DFT results

[LDA] Hf2Nb5 (R-3m, No. 166): electronic DOS in a window of about ±0.2 eV centered on the Fermi energy = 1.526 states/eV per atom
[PBEsol] NiIn2 (Fm-3m), on the lattice of PdIn2: electronic DOS in a window of about ±0.2 eV centered on the Fermi energy = 0.495 states/eV per atom, average band velocity magnitude at EF = 8.876 10⁵ m/s, largest local magnetic moment (spin contribution) = 0.000 μ_B
[PBEsol] Pt2Al (Fm-3m): electronic DOS in a window of about ±0.2 eV centered on the Fermi energy = 0.323 states/eV per atom, average band velocity magnitude at EF = 9.660 10⁵ m/s, G_VRH = 58.88 GPa, Young's modulus E in the Hill approximation = 160.2 GPa, elastic modulus C11 = 293.0 GPa, elastic modulus C12 = 140.7 GPa
[LDA] YFe2Ga2C (P4/mmm, No. 123), (001) in-plane biaxial strain of +1.5%: electronic DOS in a window of about ±0.2 eV centered on the Fermi energy = 0.747 states/eV per atom, energy relative to the unstrained structure = 7.523 meV/atom, average in-plane stress (σxx + σyy)/2 (tensile > 0) = 5.982 GPa
[PBEsol] MoRu (Pmma, No. 51), in the unit cell of MoPt: electronic DOS in a window of about ±0.2 eV centered on the Fermi energy = 1.339 states/eV per atom
[HSE06] Y2Pt3AuAl2 (P3m1, No. 156): electronic DOS in a window of about ±0.2 eV centered on the Fermi energy = 0.479 states/eV per atom
[r²SCAN] TaRu3 (P63/mmc, No. 194): electronic DOS in a window of about ±0.2 eV centered on the Fermi energy = 1.163 states/eV per atom
[LDA] YCr2SiP (I4mm, No. 107) (remark: not the ground state): electronic DOS in a window of about ±0.2 eV centered on the Fermi energy = 0.975 states/eV per atom, spin polarization near the Fermi level = 40.14 %, largest local magnetic moment (spin contribution) = 0.948 μ_B
[PBEsol] TiRhCo2 (I4/mmm, No. 139), under 4.5 GPa pressure: electronic DOS in a window of about ±0.2 eV centered on the Fermi energy = 1.155 states/eV per atom, average band velocity magnitude at EF = 2.310 10⁵ m/s
[r²SCAN] Nb4RuAlN2 (P-6m2, No. 187): electronic DOS in a window of about ±0.2 eV centered on the Fermi energy = 0.490 states/eV per atom
[r2SCAN+D3(BJ)-ATM] ScPdIn5 (P4/mmm, No. 123): electronic DOS in a window of about ±0.2 eV centered on the Fermi energy = 0.372 states/eV per atom
[r2SCAN+SOC] Pt5GaP (P4/mmm, No. 123), under uniaxial strain of -4.5% in the [110] direction: electronic DOS in a window of about ±0.2 eV centered on the Fermi energy = 0.200 states/eV per atom, energy relative to the unstrained structure = 36.06 meV/atom, uniaxial stress σ (positive in tension) = -18.31 GPa
[WC] LuNiZn4 (P-6m2, No. 187): electronic DOS in a window of about ±0.2 eV centered on the Fermi energy = 0.493 states/eV per atom
[HSE06] ordered Al0.75In0.25Se (Pm-3m, No. 221) (remark: doubtful): electronic DOS in a window of about ±0.2 eV centered on the Fermi energy = 0.350 states/eV per atom
[MS-B86bl] HfPtNiZn (F-43m, No. 216), (111) in-plane biaxial strain of +2%: electronic DOS in a window of about ±0.2 eV centered on the Fermi energy = 0.556 states/eV per atom, average band velocity magnitude at EF = 5.178 10⁵ m/s, energy relative to the unstrained structure = 9.929 meV/atom, average in-plane stress (σxx + σyy)/2 (tensile > 0) = 5.196 GPa
[r2SCAN+rVV10] As5P3 (P3m1), +2% uniaxial strain along [11-20]: electronic DOS in a window of about ±0.2 eV centered on the Fermi energy = 0.129 states/eV per atom